the aqueous cleavage of the Si-Si bond of SiH3-SiH3 (a cluster model of silicon) by F⁻ with NH4⁺, 3 further explicit waters, etchant at 1 mol/L, its parts already together, associative path | ωB97M-V/C-PCM//B3LYP-D4 (remark: this method missed its lab check) | G_rel of the reactant complex (RC) at 25 °C, with the infinitely separated reactants set to zero 37.6 kJ mol⁻¹ | Gibbs energy of activation Δ‡G for TS1 measured from the isolated reactants (formation of the Si-F bond, 25 °C) 66.0 kJ mol⁻¹ | relative Gibbs energy of intermediate 1 (adduct, 25 °C, separated reactants = 0) 58.9 kJ mol⁻¹ | ΔG of the second intermediate vs. separated reactants (bond broken, new group bound to the center, 25 °C) 81.6 kJ mol⁻¹ | ΔG(INT3) vs. separated reactants (bond broken, new group on the center, 25 °C) 83.5 kJ mol⁻¹ | free energy of the H-transfer transition state TS4 relative to the isolated reactants at 25 °C 86.3 kJ mol⁻¹
4H-carborundum, V_Si–V_C complex, 4H polytype, charge 0, spin 1, on the hexagonal site of Si and the quasi-cubic site of C, about Cs symmetry, nucleus: Si with 4 C at 1.83 to 1.90 Å, 1.83 Å from the atom with the most spin, mean of 2 alike | r²SCAN on HSE06 geometries (remark: the ground state is unsure; the isotropic part lacks core polarization) | ²⁹Si isotropic hyperfine coupling constant 9.10 MHz | ²⁹Si anisotropic hyperfine parameter b (with A∥ = a + 2b) -0.37 MHz